Simulation summary

Calculations on the B1 zirconium(III) nitride (0 0 1) surface (slab thickness = 9.1 Å) with r2SCAN+SOC yield a surface energy of 1.62 J/m2.
Calculations on the tetragonal Ca₄P₂O (1 0 0) surface (space group I4/mmm) (slab thickness = 4.5 Å) with PET-MAD-S 1.6 (machine-learned potential) yield a surface energy of 0.80 J/m2.
With WC, we obtain for the (010) surface of TiSi (space group Cmmm) (18.8 Å film) (remark: doubtful: it includes the strain energy of another functional's geometry) a surface energy of 1.39 J/m2.
Calculations on the hcp cobalt metal (101̄0) surface (slab thickness = 6.5 Å) with DFT (PBEsol) (remark: doubtful: it includes the strain energy of another functional's geometry) yield a surface energy of 3.41 J/m2. In the lab, Co (β (HCP), P63/mmc) shows a mean surface energy of 2.1 J/m².
With DFT (PBEsol), we obtain for the tetragonal LaCu₂Si₂ (1 0 0) surface (space group I4/mmm) (slab thickness = 8.2 Å) a surface energy of 1.65 J/m2.
With rev-vdW-DF2, we obtain for the trigonal TaWMo (112̄0) surface (space group P3m1) (slab thickness = 11.3 Å) (remark: doubtful: it includes the strain energy of another functional's geometry) a surface energy of 3.28 J/m2.
Calculations on the zircon-type lanthanum orthovanadate (1 1 0) surface (slab thickness = 10.5 Å) with DFT-LDA (remark: doubtful: it includes the strain energy of another functional's geometry) yield a surface energy of 0.88 J/m2.
Calculations on the B2 TiZn (1 1 0) surface (space group Pm3̄m) (slab thickness = 8.8 Å) with DFT (PBE) (remark: doubtful: it includes the strain energy of another functional's geometry) yield a surface energy of 1.81 J/m2.
With DFT (PBEsol), we obtain for the rhombohedral CsLuS₂ (112̄0) surface (space group R3̄m) (slab thickness = 7.9 Å) a surface energy of 0.53 J/m2.
With DFT (PBE), we obtain for the trigonal tantalum heminitride (101̄0) surface (space group P3̄m1) (slab thickness = 8.1 Å) a surface energy of 2.98 J/m2.
Calculations on the B4 magnesium selenide (112̄0) surface (slab thickness = 8.4 Å) with r2SCAN meta-GGA (remark: doubtful: it includes the strain energy of another functional's geometry) yield a surface energy of 0.51 J/m2.
With PET-OMat-S (machine-learned potential), we obtain for the monoclinic FeCo₂Pt (0 1 0) surface (space group C2/m) (slab thickness = 6.4 Å) a surface energy of 2.24 J/m2.
Calculations on the (100) surface of β-Ga2O3 (space group C2/m) (11.9 Å film) with DFT (PBE) (remark: doubtful: it includes the strain energy of another functional's geometry) yield a surface energy of 0.42 J/m2.
Calculations on the rhombohedral NaSn₂As₂ (112̄0) surface (space group R3̄m) (slab thickness = 4.1 Å) with CHGNet 0.3.0 (machine-learned potential) yield a surface energy of 0.25 J/m2.
Calculations on the (100) surface of InGa2PAs2 (space group Imm2) (8.1 Å film) with r2SCAN meta-GGA yield a surface energy of 0.70 J/m2.
Calculations on the monoclinic CdBiS₂Br (1 0 0) surface (space group C2/m) (slab thickness = 6.6 Å) with MACE-MPA-0+D3(BJ) (machine-learned potential) yield a surface energy of 0.63 J/m2.